According to DFT (r2SCAN), Pb4SO7 [R3, rhombohedral] has a volume per atom of 14 Å3/atom.